First-principles data

compound	case	method	remark	log10 of the uptake rate on Ru(0001) over that on Ta2O5 (150 °C)
clean Ru(0001) surface versus an a-Ta2O5 surface with 4.7 OH groups per nm²	initial uptake of bis(ethylcyclopentadienyl)ruthenium after the inhibitor (dimethylamino)trimethylsilane (100 Pa; a layer with a one-molecule gap in each cell wherever it stays), precursor pressure of 10 Pa	transition-state theory on r²SCAN+rVV10 (no better than guessing on published processes)	this method missed its lab check on sticking probabilities; first steps on ideal surfaces, not a film's selectivity; one patch of a glass that a learned potential made; the slab has a lower form; this approach missed its lab check on selectivity; uptake on Ru(0001) may be too high	29.1